Within r²SCAN+rVV10, SiMe3Cl adsorbed on α-cristobalite SiO2(101) with 4.9 single silanols per nm² (non-dissociative adsorption, θ = 0.61 nm⁻²) (remark: this method missed its lab check) is found to have an adsorption energy (negative if bound) of -0.57 eV.
SiH2(NEt2)2 adsorbed on Si(111), with one CH3 on each top Si atom (non-dissociative adsorption, θ = 0.65 nm⁻²) was studied in HSE06-D3//r²SCAN+rVV10 (remark: not checked against measurements), where its adsorption energy (negative if bound) equals -0.56 eV.
N2 adsorbed on bare α-Al2O3(0001) (coverage 0.73 per nm², intact) was studied in HSE06-D3//r²SCAN+rVV10, where its adsorption energy (negative if bound) equals -0.47 eV.